Crystal & Symmetry & Theory & Remark & Total magnetic moment per atom [μ_B/atom] \\
\hline
Mn2CoBe intermetallic & P4_2/mnm, tetragonal & r2SCAN & - & 0.00 \\
BeMoO3 (beryllium molybdenum oxide) & P2_1/c, monoclinic & r2SCAN & - & 0.00 \\
CrMn2GeC & Cmcm, orthorhombic & r2SCAN & - & 0.00 \\
Hf4ZrC5 (hafnium zirconium carbide) & I4/m, tetragonal & r2SCAN & - & 0.00 \\
Li4Si3(BF4)4F12 & I-43m, cubic & r2SCAN & - & 0.00 \\
NbV3O8 (niobium vanadium oxide) & C2, monoclinic & r2SCAN+U & - & 0.33 \\
InRuO3 (indium ruthenium oxide) & P2/c, monoclinic & r2SCAN & - & 0.00 \\
FeGa2 & I4/mmm & r2SCAN & - & 0.00 \\
InCrS2 (indium chromium sulfide) & P6_3/mmc, hexagonal & r2SCAN & the magnetic order is undecided & 0.75 \\
CuNiO3 (copper nickel oxide) & R3c, rhombohedral & r2SCAN & - & 0.20 \\
Ni3CuAl3Si5 (nickel copper aluminum silicide) & R3m, rhombohedral & r2SCAN & - & 0.00 \\
Mn3WO6 (manganese tungsten oxide) & R3, rhombohedral & r2SCAN+U & - & 0.50 \\
LaBiO2 (lanthanum bismuth oxide) & R-3m, rhombohedral & r2SCAN+rVV10 & - & 0.00 \\
KMgCoFe3O8 & P3, trigonal & HSE06 & - & 1.43 \\
ScMoO4F & C2/c & HSE06 & - & 0.00 \\
Li7Fe4Co4As8 (lithium iron cobalt arsenide) & Pmm2, orthorhombic & r2SCAN & the magnetic order is undecided & 0.00 \\
La2HfO5 & C2/c & r2SCAN & - & 0.00 \\
Y2RhSb & Pnma & r2SCAN & - & 0.11 \\
LaIrCl (lanthanum iridium chloride) & R-3m, rhombohedral & r2SCAN+rVV10 & - & 0.00 \\
CsTiF3 (cesium titanium fluoride) & P-6m2, hexagonal & r2SCAN & - & 0.00 \\
LuRu2Sn & Fm-3m & r2SCAN & - & 0.00 \\
LaHfNbO5 (lanthanum hafnium niobium oxide) & P2/c, monoclinic & r2SCAN & - & 0.00 \\
Zr3BN5 & P2/m & r2SCAN & - & 0.00 \\
MgSc2S4 & Cmcm & r2SCAN & - & 0.00 \\